formula; method; remark; result
P4/ncc Sr3SiO5(110) on P63/mmc WS2(0001); r²SCAN+rVV10; -; "W_sep 0.36 J/m2; minimum distance across the interface d_min 2.87 Å; interfacial dipole energy -0.64 eV"
Ti3Al(10-10) on top of InAs(110); r²SCAN+rVV10 with HSE06 band edges; this method failed a lab check: a barrier's change between two metals on one substrate; "electron barrier height -0.39 eV; hole barrier height 0.68 eV"